{"formula": "Ca3Pd20Ge6", "sg": "Fm-3m", "xc": "r²SCAN", "formation energy [eV per atom]": -0.6}
{"formula": "Rb2Se2", "sg": "P-62m", "xc": "r²SCAN", "density [g/cm³]": 3.46, "energy above competing phases [meV/atom]": -35, "cohesive energy [eV/atom]": 2.75}
{"formula": "spinel MnV2O4", "xc": "PBEsol+DMFT at 600 K", "magnetic ions' share of the states at the poorer edge of the gap by DMFT, taken as 0 if there is no gap or a wide band sets it [%]": 85, "mean lasting moment of the Mn atoms by DMFT [μB]": 4.80}
{"formula": "K3Li3P2", "sg": "R-3m", "xc": "AFQMC on cohesion (against r2SCAN)", "correction by AFQMC to the cohesive energy [eV per atom]": 0.04}
{"formula": "LaCoGeN", "sg": "P4/nmm", "xc": "r²SCAN", "formation energy [eV per atom]": -0.9}
{"formula": "SiH", "sg": "P-3m1", "xc": "derived from diffusion Monte Carlo on cohesion (with LDA's fixed nodes) and from the RPA on formation and cohesion (on r2SCAN's orbitals)", "shortfall of the RPA's cohesive energy [eV per atom]": 0.14}
{"formula": "fluoborite (Mg3(BO3)F3)", "xc": "HSE06", "calculated band gap [eV]": 7.6}
{"formula": "orthorhombic SrZrO3", "sg": "Pnma", "xc": "SCAN", "density [g/cm³]": 5.45, "experimental value": "density = 5.45 g/cm³"}